First-principles data

[one-shot HSE06 on r2SCAN+rVV10 orbitals and geometries] a free-standing (001) film of 6 cation layers cut from polar orthorhombic (Pca21) HfO2, polar axis c, with 2 NH3 taken up on each face per 26 Å² cell, faces named by its polarization as cut (remark: not checked against measurements; the lowest empty level may be a vacuum state; the film left that phase as it relaxed, and what it became depends on the search; sensitive to the arrangement of H; the k-mesh can miss a band edge): electron affinity (polarization's positive face) = 0.58 eV, electron affinity (polarization's negative face) = 0.56 eV, calculated band gap (counting any surface states) = 4.51 eV
[r2SCAN+rVV10] a free-standing (011) film of 12 cation layers cut from polar orthorhombic (Pca21) Hf0.5Zr0.5O2, polar axis c, Hf and Zr in alternate planes, 1×2 cell, with 1 × (O²⁻ added on the positive face and O²⁻ taken off on the negative face) per 75 Å² cell (remark: not checked against measurements; the k-mesh can miss a band edge): electron affinity (from the bulk band edge, polarization's positive face) = 1.79 eV, electron affinity (from the bulk band edge, polarization's negative face) = 1.79 eV
[r2SCAN+rVV10] a free-standing (111) film of 8 cation layers cut from monoclinic (P21/c) ZrO2, with 4 × (O replaced by 2 F) on each face per 49 Å² cell (remark: not checked against measurements; the k-mesh can miss a band edge): electron affinity (from the bulk band edge, mean of both faces) = 5.64 eV